[rev-vdW-DF2//r²SCAN+rVV10] SiH2I2 on the unhydroxylated, clean rutile TiO2(110) slab, coverage 0.87 per nm², reacted: split into SiH2I (on O and Ti) and I (on Ti), 1 I-Si bond opened (remark: not checked against measurements; depends on the slab's thickness; other products may be lower): energy change on reactive adsorption of the gas-phase molecule (negative if exothermic) = -1.99 eV
[r²SCAN+rVV10] hydroxylated hexagonal La2O3(0001) with a surface OH concentration of 10.0 × 10¹⁴ cm⁻², Si atom (in Cl2HSi; bonded to H and 2 Cl, and to O of the surface) of reacted SiHCl3 (split into Cl2HSi (on O) and Cl (on La)), coverage 0.83 per nm² (remark: one of several forms of this termination; the surface is metastable, as it has a lower form; other products may be lower): bonded Si–H distance = 1.48 Å, length of the shortest silicon–chlorine bond = 2.06 Å, longest Si–Cl bond length = 2.07 Å, length of the Si-O bond to the substrate = 1.58 Å, height above the topmost non-hydrogen atom of the adsorbate-free surface = 1.6 Å
[DFT-HSE06] Si2CN4 (Aea2), Ca on Si's site, with the pure elements as reservoirs (remark: not checked against measurements): formation energy for EF in the middle of the band gap = 2.21 eV, q minimizing the formation energy E_f(q) at EF = Eg/2 above the VBM = -2 e, ΔEf(q = +4) with the Fermi energy at the VBM = 2.37 eV, ΔEf(q = +1) with the Fermi energy at the VBM = 4.03 eV, ΔEf(q = 0) with the Fermi energy at the VBM = 5.07 eV, ΔEf(q = -1) with the Fermi energy at the VBM = 6.32 eV
[LAK on r²SCAN geometries] amorphous In-Ga-Zn-O (In:Ga:Zn = 2:3:1), O atom (bonded to 2 In, 1 Ga and 1 Zn; 3.05 Å from the defect) at an O vacancy (charge 0; the missing O was bonded to 2 In and 1 Ga; nearest metals Ga at 1.5 Å, In at 2.4 Å, In at 2.5 Å, Zn at 2.9 Å and Ga at 2.9 Å) (remark: such values missed their lab check; a learned potential made the glass): C_Q (e²qQ/h) of ¹⁷O = -1.95 MHz
[DFT-r2SCAN] amorphous ternary oxide containing indium and gallium in a mole ratio of 3 to 1, O atom (bonded to 3 In and 1 Ga; 2.56 Å from the defect) at interstitial H (charge +1; as a hydroxyl; nearest metals In at 2.6 Å, Ga at 2.6 Å, Ga at 2.7 Å, In at 2.9 Å and In at 2.9 Å) (remark: not checked against measurements; a learned potential made the glass; without the cell's charged background, about 0.2 eV higher per unit of positive charge; with the core hole its sign may differ): initial-state ΔBE(O 1s) vs. the O mean in the defect-free film = 0.26 eV, initial-state O 1s core-level binding energy shift relative to the same atom in the defect-free structure = 0.08 eV
[DFT-r2SCAN] interstitial B at the coincidence interface of C54 TiSi2(001) with N-terminated wurtzite AlN(000-1), one solute atom per 0.79 nm², matched at 4:9 surface cells, rotated by 0.1°, AlN strained by 2.5% and 1.9%, with a the shortest axis and c the longest (remark: this method missed its lab check; an idealized interface, with no sites tried inside the AlN; the fracture surfaces are metastable; may not be fully relaxed; the conductor would break within itself first): change in Griffith work of interfacial separation per solute atom (Rice-Wang, negative if embrittling), solute on the TiSi2 fracture surface = 0.87 eV, ΔW_sep (solute on the TiSi2 fracture surface) = 0.18 J/m2
[RPBE on r²SCAN geometries] cubic AlRh (Pm-3m, cubic), substitutional Zn on the Al site (Zn_Al) (remark: not checked against measurements): heat of solution of zinc (references: bulk Zn and bulk Al) = 0.83 eV
[rev-vdW-DF2] the reaction WCl5(g) + 5/2 HCHO(g) → W(s) + 5/2 CO(g) + 5 HCl(g) (remark: this method missed its lab check, putting depositions too far uphill): reaction energy (electronic) = 1.74 eV, thermodynamic driving force as ΔG of reaction at 200 °C, each gas at 1 bar = -1.18 eV, thermodynamic driving force as ΔG of reaction at 300 °C, each gas at 1 bar = -1.70 eV, thermodynamic driving force as ΔG of reaction at 400 °C, each gas at 1 bar = -2.22 eV
[transition-state theory with Eckart tunneling on ωB97M-V//ωB97X-D3(BJ)] the gas-phase protolysis Cu(hfac)(cod) + HI → Cu(cod)I + Hhfac, Hhfac: hexafluoroacetylacetone (enol), cod: 1,5-cyclooctadiene, hfac: hexafluoroacetylacetonate (remark: this method missed its lab check on rates): high-pressure-limit log₁₀(reaction efficiency per collision) at 100 °C = -5.7, high-pressure-limit log₁₀(reaction efficiency per collision) at 200 °C = -5.4, high-pressure-limit log₁₀(reaction efficiency per collision) at 300 °C = -5.2, high-pressure-limit log₁₀(reaction efficiency per collision) at 400 °C = -5.1
[HSE06 ΔSCF on r²SCAN+rVV10 geometries] hydroxylated α-Al2O3(0001), with 5.1 terminal OH and 5.1 bridging OH per nm², C atom (bonded to 2 H, O and C) of intact adsorbed EtOH, coverage 0.73 per nm² (remark: a bond of the surface opens): C 1s core-level binding energy (CLBE, from the surface's pre-adsorption vacuum level, aligned to one measured peak) = 293.43 eV
[rev-vdW-DF2] bond-breaking step that turns adsorbed CH3N into adsorbed CH2N plus hydrogen adatom on Co/Si-terminated CoSi2(110): breaking C-H bond distance at the TS = 1.68 Å, ν_imag of the transition state (magnitude, slab frozen) = 834 1/cm, net Bader charge of the adsorbate at the transition state = -1.48 e, zero-point energy contribution to the forward activation barrier = -0.17 eV
[rev-vdW-DF2] reaction Rh(CH2CHCHCH2)(Cp)* → Rh(CH2CHCHCH2)* + (Cp)* on Rh(211) precovered with 7.9 NH per nm², 1.78 nm² cell: breaking Rh-C bond distance at the TS = 2.63 Å, ν_imag of the transition state (magnitude, slab frozen) = 60 1/cm, net Bader charge of the adsorbate at the transition state = -0.37 e, zero-point energy contribution to the forward activation barrier = -0.16 eV
[r²SCAN-D4//ωB97X-D3(BJ)] gas-phase dissociative electron attachment e⁻ + MoO2H(iPr-amd) → Mo(O)H(iPr-amd)⁻ + O, iPr-amd: N,N'-diisopropylacetamidinato (remark: not checked against measurements): 0 K thermochemical threshold energy = 5.95 eV
[DFT-r2SCAN] NbOI2-type phase of monolayer NbOI2, at +4% biaxial strain, in a form with no polar shift, on the polar form's lattice (remark: not checked against measurements): energy difference ΔE (this structure minus the polar one) = 422.43 meV per 8-atom cell
[DFT-r2SCAN] cubic ZnTe (F-43m, cubic), brittle cleavage parallel to the (111) crystallographic plane, cut between atomic planes 2.65 Å apart, with Zn outermost on one side and Te on the other: cohesive stress at a rigid separation of 0.15 Å = 5.44 GPa, cohesive stress at a rigid separation of 0.3 Å = 8.28 GPa, cohesive stress at a rigid separation of 0.45 Å = 9.71 GPa, cohesive stress at a rigid separation of 0.6 Å = 10.2 GPa, cohesive stress at a rigid separation of 0.68 Å = 10.1 GPa, cohesive stress at a rigid separation of 0.8 Å = 10.1 GPa
[DFT-r2SCAN] amorphous ternary oxide containing indium and zinc in a mole ratio of 5 to 1, O atom (neighbours In at 2.01 Å (which has 6 O), In at 2.12 Å (6 O), In at 2.16 Å (5 O); 2.68 Å from the defect) at interstitial H (charge -1; as H on metal; nearest metals In at 1.8 Å, Zn at 1.9 Å, In at 2.8 Å, Zn at 2.9 Å and In at 2.9 Å) (remark: such values missed their lab check; a learned potential made the glass; usually not the lowest form at this charge): C_Q (e²qQ/h) of ¹⁷O = 3.10 MHz, electric field gradient asymmetry parameter = 0.59